Calculations on SnO2 (P42/mnm) with Ti on 2.08% of the Sn sites (5.7×10²⁰ cm⁻³) (periodic array of neutral dopants, at the undoped r2SCAN lattice, no spin-orbit coupling) with LAK on r²SCAN geometries (remark: not checked against measurements) yield a mean energy of the third-lowest Ti d level in the conduction band (above the valence band edge) of 5.51 eV, a bottom of the third-lowest Ti d level in the conduction band (above the valence band edge) of 5.14 eV, a top of the third-lowest Ti d level in the conduction band (above the valence band edge) of 5.73 eV, a filling of the third-lowest Ti d level in the conduction band of 0.0 % and a share on Ti of the third-lowest Ti d level in the conduction band of 35 %.